Simulation summary

Compound & Symmetry & System & Theory & Remark & Result \\
\hline
ZrTaSnSe6 & Cm & sheet, 1 layer & TM & - & density of states within about 0.2 eV of the Fermi level 0.256 states/eV per atom \\
Be$_{2}$Ge$_{2}$PSbAs$_{2}$ & #1 & - & r2SCAN & - & volume 20.5 Å³/atom \\
CaMgCu & #129 & - & PBEsol & - & elastic constant C33 64.06 GPa; elastic constant C44 25.90 GPa; Poisson's ratio (Hill average) 0.282 \\
MgCd$_{3}$Hg$_{4}$Se$_{8}$ & #5 & - & LDA & doubtful: it includes the strain energy of another functional's geometry & formation energy -0.41 eV/atom \\